Simulation summary

Compound & System & Method & Remark & Result \\
\hline
bare copper(111) & reaction [C8H17O3P]H* + Ru(EtCp)2 → [C8H17O3P]Ru(EtCp)* + EtCpH (Ru(EtCp)2 = bis(ethylcyclopentadienyl)ruthenium) at a full inhibitor layer of octylphosphonic acid (bound by OctPO3H2 → PC8H18O3* + ½ H2; 5.4 per nm²), less one molecule per cell,, lateral cell area 1.48 nm², under 10 Pa of gas & transition-state theory on rev-vdW-DF2//r2SCAN+rVV10 & not checked against measurements; from a constrained structure, not a true saddle; the final products' energy is unknown; the reference layer relaxed to a lower form; with estimated vibrations & log10 of the net rate per site in s⁻¹ at 150 °C, ignoring competing reactions -84.6; log10 of the net rate per site in s⁻¹ at 250 °C, ignoring competing reactions -68.6; log10 of the net rate per site in s⁻¹ at 350 °C, ignoring competing reactions -57.6 \\
amorphous HfO₂ surface bearing 6.7 OH groups per nm² & reaction O-H* + HfCl4 → O-HfCl3* + HCl at a full inhibitor layer of benzoic acid (bound by PhCOOH + OH* → C7H5O2* + H2O; 5.0 per nm²), lateral cell area 1.19 nm², under 10 Pa of gas & transition-state theory on r2SCAN+rVV10 & not checked against measurements; from a constrained structure, not a true saddle; one patch of a glass that a learned potential made; the final products' energy is unknown; with estimated vibrations & log10 of the net rate per site in s⁻¹ at 150 °C, ignoring competing reactions -42.2; log10 of the net rate per site in s⁻¹ at 250 °C, ignoring competing reactions -34.4; log10 of the net rate per site in s⁻¹ at 350 °C, ignoring competing reactions -29.1 \\
methylated a-SiO₂ (SiOCH model) with 2.8 Si-CH₃ and 1.4 OH per nm² & reaction O-[C3H9Si]* + Cu(dmap)2 → O-Cu(dmap)* + [C3H9Si]dmap (Cu(dmap)2 = bis(1-dimethylamino-2-propoxo)copper) at a full inhibitor layer of (dimethylamino)trimethylsilane (bound by SiMe3(NMe2) + H* → SiC3H9* + C2H7N; 0.7 per nm²), lateral cell area 1.45 nm², under 10 Pa of gas & transition-state theory on r2SCAN+rVV10 & not checked against measurements; one patch of a glass that a learned potential made; the slab may have a lower form; with estimated vibrations & log10 of the net rate per site in s⁻¹ at 150 °C, ignoring competing reactions -11.1; log10 of the net rate per site in s⁻¹ at 250 °C, ignoring competing reactions -9.5; log10 of the net rate per site in s⁻¹ at 350 °C, ignoring competing reactions -8.4 \\
bare tungsten(110) & reaction MoCl5 → MoCl4* + Cl* at a full inhibitor layer of octylphosphonic acid (bound by OctPO3H2 → PC8H18O3* + ½ H2; 5.4 per nm²), less one molecule per cell,, lateral cell area 1.48 nm², under 10 Pa of gas & transition-state theory on r2SCAN+rVV10 & not checked against measurements; an inhibitor lifts off the surface, over an unknown barrier; from a constrained structure, not a true saddle; includes a rearrangement of the surface; other bonds change too; the adsorbed precursor is ionized, so this holds only at about one per cell; the inhibitors move aside, over an unknown barrier; the reference layer relaxed to a lower form; the top may be a constrained point on the way into the layer; the top may be too high; with estimated vibrations & log10 of the net rate per site in s⁻¹ at 250 °C, ignoring competing reactions 4.1; log10 of the net rate per site in s⁻¹ at 400 °C, ignoring competing reactions 4.1; log10 of the net rate per site in s⁻¹ at 550 °C, ignoring competing reactions 3.7 \\
bare TiN(100) & reaction Ru(EtCp)2 → C14H17Ru* + H* (by C-H scission, on the surface's metal atoms; Ru(EtCp)2 = bis(ethylcyclopentadienyl)ruthenium) at a full inhibitor layer of butylsilane (bound by SiH3(nBu) → SiC4H11* + ½ H2; 5.6 per nm²), 1.78 nm² cell, gas at 10 Pa & transition-state theory on rev-vdW-DF2//r2SCAN+rVV10 & not checked against measurements; a structure isn't fully relaxed; from a constrained structure, not a true saddle; the final products' energy is unknown; the inhibitors move aside, over an unknown barrier; with estimated vibrations & log10 of the net rate per site in s⁻¹ at 150 °C, ignoring competing reactions -75.7; log10 of the net rate per site in s⁻¹ at 250 °C, ignoring competing reactions -61.4; log10 of the net rate per site in s⁻¹ at 350 °C, ignoring competing reactions -51.6 \\
a-Si₃N₄ with an areal density of 4.3 per nm² for NH₂ and 4.3 per nm² for NH & reaction N-H* + Ru(EtCp)2 → N-Ru(EtCp)* + EtCpH (Ru(EtCp)2 = bis(ethylcyclopentadienyl)ruthenium) at a full inhibitor layer of octylphosphonic acid (bound by OctPO3H2 + NH2* → PC8H18O3* + NH3; 4.3 per nm²), less one molecule per cell,, lateral cell area 1.16 nm², under 10 Pa of gas & transition-state theory on optB88-vdW//r2SCAN+rVV10 & not checked against measurements; from a constrained structure, not a true saddle; its edge-sharing tetrahedra may be unusually reactive; one patch of a glass that a learned potential made; the final products' energy is unknown; the reference layer relaxed to a lower form; the slab has a lower form; with estimated vibrations & log10 of the net rate per site in s⁻¹ at 150 °C, ignoring competing reactions -72.7; log10 of the net rate per site in s⁻¹ at 250 °C, ignoring competing reactions -59.1; log10 of the net rate per site in s⁻¹ at 350 °C, ignoring competing reactions -49.8 \\
bare ruthenium(0001) & reaction Ru(EtCp)2 → C14H17Ru* + H* (by C-H scission; Ru(EtCp)2 = bis(ethylcyclopentadienyl)ruthenium) at a full inhibitor layer of 1,3-diisopropylimidazol-2-ylidene (bound by IiPr → C9H15N2* + ½ H2; 1.9 per nm²), lateral cell area 1.57 nm², under 10 Pa of gas & transition-state theory on rev-vdW-DF2//r2SCAN+rVV10 & not checked against measurements; assumes that the H is carried off; with estimated vibrations & log10 of the net rate per site in s⁻¹ at 150 °C, ignoring competing reactions -8.2; log10 of the net rate per site in s⁻¹ at 250 °C, ignoring competing reactions -6.9; log10 of the net rate per site in s⁻¹ at 350 °C, ignoring competing reactions -6.0 \\
a-Al₂O₃ surface covered with fluorine at 7.2 atoms/nm² & reaction Hf(MeCp)2Me(OMe) → Hf(MeCp)2(OMe)* + Me* (Hf(MeCp)2Me(OMe) = methoxo(methyl)bis(methylcyclopentadienyl)hafnium), lateral cell area 2.22 nm², under 10 Pa of gas & transition-state theory on HSE06-D3(BJ)//r2SCAN+rVV10 & r2SCAN+rVV10 missed its lab check on sticking probabilities; a lower path may exist; a structure isn't fully relaxed; one patch of a glass that a learned potential made; the product can fall back, so it assumes a further step that takes 1 s; the slab has a lower form; with estimated vibrations & log10 of the net rate per site in s⁻¹ at 150 °C, ignoring competing reactions -9.4; log10 of the net rate per site in s⁻¹ at 250 °C, ignoring competing reactions -7.6; log10 of the net rate per site in s⁻¹ at 350 °C, ignoring competing reactions -6.4; log10 of the net rate per site in s⁻¹ at 450 °C, ignoring competing reactions -6.9 \\
bare Mo(110) & reaction MoCl5 → MoCl4* + Cl* at a full inhibitor layer of (dimethylamino)dimethyl(octyl)silane (bound by SiMe2(nOct)(NMe2) → SiC12H28N* + ½ H2; 2.6 per nm²), 1.54 nm² cell, gas at 10 Pa & transition-state theory on rev-vdW-DF2//r2SCAN+rVV10 & not checked against measurements; a product has no bond to the surface, and might desorb; each molecule is taken to wait as the bound ion; from a constrained structure, not a true saddle; the adsorbed precursor is ionized, so this holds only at about one per cell; the product can fall back, so it assumes a further step that takes 1 s; with estimated vibrations & log10 of the net rate per site in s⁻¹ at 250 °C, ignoring competing reactions -3.4; log10 of the net rate per site in s⁻¹ at 400 °C, ignoring competing reactions 0.0; log10 of the net rate per site in s⁻¹ at 550 °C, ignoring competing reactions -0.4 \\
Co native oxide surface model: wurtzite CoO(0001), 5.7 OH/nm², all bridging & reaction HfCp(NMe2)3 → Hf(C5H5)(NMe2)2* + NMe2* (HfCp(NMe2)3 = (cyclopentadienyl)tris(dimethylamido)hafnium), lateral cell area 1.40 nm², under 10 Pa of gas & transition-state theory on r2SCAN+rVV10 & this method missed its lab check on sticking probabilities; a lower path may exist; includes a rearrangement of the surface; the product can fall back, so it assumes a further step that takes 1 s; with estimated vibrations & log10 of the net rate per site in s⁻¹ at 150 °C, ignoring competing reactions 1.3; log10 of the net rate per site in s⁻¹ at 250 °C, ignoring competing reactions -1.2; log10 of the net rate per site in s⁻¹ at 350 °C, ignoring competing reactions -4.2; log10 of the net rate per site in s⁻¹ at 450 °C, ignoring competing reactions -6.3 \\